First-principles data

HfOs8Sc3(11-20) (P3m1) by r2SCAN => electron work function 4.36 eV
CaBe2Ge2-type Ir2NdSi2(1 0 1) by r2SCAN => electron work function 3.43 eV
AcSi2(10-11) (P6/mmm) by PBEsol => electron work function 3.68 eV
AlRe2(1 1 0) (I4/mmm) by r2SCAN => electron work function 4.74 eV
Fe2Si2Zr(1 1 6) (I4/mmm) by r2SCAN => electron work function 4.31 eV
La3Ru2Tm2(1 1 -1) (C2/c) by r2SCAN => electron work function 2.60 eV
N4ScTi5(1 -1 1) (P-1) by r2SCAN => electron work function 3.67 eV
Al2CaIr2(1 1 2) (I4/mmm) by r2SCAN => electron work function 4.18 eV
Nb3Ni2Si (Cmcm), (113) surface, no spin by r2SCAN => electron work function 4.56 eV
Hf2N5Sc4(1 3 1) (C2/m) by r2SCAN => electron work function 2.51 eV
RbLa4InTe4 (C2/m), (010) surface by r2SCAN+rVV10 => electron work function 3.19 eV
Mo2NbO6(1 0 0) (P4_2/mnm) by r2SCAN => electron work function 5.38 eV